First-principles data

Crystal & Space group & System & Functional & Remark & Result \\
\hline
HfS$_{2}$ & - & 2D sheet, in-plane ε$_{xx}$ = ε$_{yy}$ = -1.5% & r²SCAN & - & strain energy per atom 6.838 meV/atom; mean normal membrane stress (tension positive) -1.674 N/m \\
orthorhombic Ca$_{2}$TiSnO$_{6}$ & Pmm2, no. 25 & - & r²SCAN & without LO-TO splitting & top zone-centre optical mode 804 1/cm \\